Simulation summary

With PET-OMat-S (machine-learned potential), we obtain for Mg2PdAl (space group P63/mmc) an E_f of -0.5 eV per atom.
Calculations on CuO₄Sn₃ (space group P4mm) with rev-vdW-DF2 yield an E_f of -1.2 eV per atom.
With GGA-PBEsol, we obtain for Pd₈W (space group I4/mmm) an E_f of -0.1 eV per atom.
With SG4, we obtain for Ca₂GaN₂Tl (space group P4mm) an E_f of -0.5 eV per atom.
With SOGGA, we obtain for Co₃Fe₃Pt₂ (space group Pmm2) (remark: doubtful: it includes the strain energy of another functional's geometry) an E_f of 0.0 eV per atom.
Calculations on As4SeS2 (space group R-3m) with mBEEF (remark: doubtful: it includes the strain energy of another functional's geometry) yield an E_f of 0.0 eV per atom.
Calculations on Co₄Ge₄Hf₃ (space group Immm) with r²SCAN yield an E_f of -0.5 eV per atom.
Calculations on Fe₄ReV₅ (space group P4/mmm) with SevenNet-l3i5 (machine-learned potential) yield an E_f of -0.2 eV per atom.